* δ′-Ti2N (space group I4_1/amd): r²SCAN plasma frequency along the a axis 3.3 eV, c-axis plasma frequency 2.7 eV
* orthorhombic LiGaSe2: r²SCAN conduction-band Fröhlich electron–phonon coupling constant 0.682, polaronic binding energy of a conduction electron 25 meV, polaron effective mass m*_p (electron) 0.33 mₑ, Fröhlich coupling constant α for holes 1.17, E_b (hole polaron) 44 meV, polaron effective mass m_p* (holes) 0.95 mₑ
* hexagonal YNiIn (space group P-62m): r²SCAN ħω_max 26 meV
* tetragonal Sr4Al6CrO16 (space group I-4m2): r²SCAN (remark: signs depend on the cell's orientation) second-order non-linear optical coefficient d31 0.87 pm/V
* tetragonal FeCrTeO6 (space group P4_2nm): r2SCAN+U root-mean-square displacement of oxygen along the c axis at 298 K 0.061 Å, root-mean-square displacement of oxygen perpendicular to the c axis at 298 K 0.074 Å
* hexagonal Sr2(NO3)(OH)3 (space group P-62m): r²SCAN root-mean-square displacement of oxygen along the c axis at 298 K 0.208 Å, root-mean-square displacement of oxygen perpendicular to the c axis at 298 K 0.120 Å
* rhombohedral NaSr3TaO6 (space group R-3c): r²SCAN distance between the nearest tantalum and oxygen atoms 2.00 Å, distance between the nearest sodium and oxygen atoms 2.39 Å, distance between the nearest strontium and oxygen atoms 2.52 Å
* orthorhombic Ba2YAlS5 (space group Cmc2_1): r2SCAN+rVV10 and r2SCAN elastic stiffness constant C44 19.3 GPa, elastic stiffness constant C55 39.9 GPa, elastic stiffness constant C66 32.0 GPa
* monoclinic Ag2In2Te3S (space group C2), hole-type charge carriers: r2SCAN + SOC (remark: The undoped crystal's own electrons and holes change the coefficient by 10 μV/K or more up to 10¹⁸ per cm³ at 600 K and up to 10¹⁹ at 900 K, and the second set's often at heavier doping and lower temperature too. Those values, of which some even have their sign reversed, hang on the gap, and on giving electrons and holes the same relaxation time. r2SCAN usually makes a gap too narrow. HSE06 gives these bands a gap of 0.94 eV) absolute Seebeck coefficient S(T = 900 K) at doping level N = 1e+18 cm⁻³ -59 uV/K, absolute Seebeck coefficient S(T = 900 K) at doping level N = 1e+19 cm⁻³ 412 uV/K, absolute Seebeck coefficient S(T = 900 K) at doping level N = 1e+20 cm⁻³ 262 uV/K, absolute Seebeck coefficient S(T = 900 K) at doping level N = 1e+21 cm⁻³ 113 uV/K
* C6H8AgN3O2 (space group P21), electrons: r2SCAN + SOC absolute Seebeck coefficient S(T = 900 K) at doping level N = 1e+18 cm⁻³ -742 uV/K, absolute Seebeck coefficient S(T = 900 K) at doping level N = 1e+19 cm⁻³ -544 uV/K, absolute Seebeck coefficient S(T = 900 K) at doping level N = 1e+20 cm⁻³ -345 uV/K, absolute Seebeck coefficient S(T = 900 K) at doping level N = 1e+21 cm⁻³ -144 uV/K
* rhombohedral Mn3Fe3Si2 (space group R3m): r²SCAN phonon free energy at 50 K 43 meV/atom, phonon free energy at 100 K 41 meV/atom, phonon free energy at 200 K 29 meV/atom, phonon free energy at 298 K 8 meV/atom, phonon free energy at 600 K -100 meV/atom, phonon free energy at 1000 K -300 meV/atom
* parsonsite (Pb2UO2(PO4)2), absolute temperature 300 K: r²SCAN 50% quantile of the κ_L-weighted phonon frequency distribution for a 100 nm grain size 38 cm⁻¹, 90% quantile of the κ_L-weighted phonon frequency distribution for a 100 nm grain size 302 cm⁻¹
* monoclinic AgAs2 (space group P2_1/c), hole-type charge carriers: HSE06 + SOC maximum power factor divided by relaxation time at 300 K with a Seebeck coefficient magnitude of at least 100 μV/K 20 ×10¹⁰ W/(m K² s)
* orthorhombic CdSO4 (space group Cmcm): r²SCAN formation energy from the elements -1.53 eV/atom; vs experiment: CdSO4 (Pmn21): formation enthalpy -222 kcal/mol (298 K)
* tetragonal BeCN2 (space group I-4m2), hole-type charge carriers: r2SCAN + SOC absolute Seebeck coefficient S(T = 300 K) at doping level N = 1e+18 cm⁻³ 613 uV/K, absolute Seebeck coefficient S(T = 300 K) at doping level N = 1e+19 cm⁻³ 415 uV/K, absolute Seebeck coefficient S(T = 300 K) at doping level N = 1e+20 cm⁻³ 222 uV/K, absolute Seebeck coefficient S(T = 300 K) at doping level N = 1e+21 cm⁻³ 69 uV/K
* NaCuTiS3 (space group Pnma), electrons: r2SCAN + SOC (remark: The undoped crystal's own electrons and holes change the coefficient by 10 μV/K or more up to 10¹⁸ per cm³ at 300 K, up to 10²⁰ at 600 K and up to 10²⁰ at 900 K, and the second set's often at heavier doping and lower temperature too. Those values, of which some even have their sign reversed, hang on the gap, and on giving electrons and holes the same relaxation time. r2SCAN usually makes a gap too narrow. HSE06 gives these bands a gap of 0.96 eV) absolute Seebeck coefficient S(T = 600 K) at doping level N = 1e+18 cm⁻³ 41 uV/K, absolute Seebeck coefficient S(T = 600 K) at doping level N = 1e+19 cm⁻³ -39 uV/K, absolute Seebeck coefficient S(T = 600 K) at doping level N = 1e+20 cm⁻³ -257 uV/K, absolute Seebeck coefficient S(T = 600 K) at doping level N = 1e+21 cm⁻³ -102 uV/K